Computed values

| crystal | space group | case | method | result |
|---|---|---|---|---|
| B₂NSb | #160 | - | r²SCAN | density of electronic states g(E) within roughly 0.2 eV on either side of the Fermi level 0.180 states/eV per atom; average vF 4.132 10⁵ m/s |
| Ag3As | Pmm2 | -1% biaxial strain in the (001) plane | rev-vdW-DF2 | density of electronic states g(E) within roughly 0.2 eV on either side of the Fermi level 0.312 states/eV per atom; average vF 7.376 10⁵ m/s; energy relative to the unstrained structure 0.942 meV per atom; avg. in-plane stress (+ = tension) -0.965 GPa |
| Au₄PbGeP₄ | #38 | +1.5% biaxial strain in the (010) plane | PBE | density of electronic states g(E) within roughly 0.2 eV on either side of the Fermi level 0.353 states/eV per atom; energy relative to the unstrained structure 6.597 meV per atom; avg. in-plane stress (+ = tension) 3.260 GPa |
| In₃Al₂As₄Bi | #160 | - | rSCAN | density of electronic states g(E) within roughly 0.2 eV on either side of the Fermi level 0.075 states/eV per atom |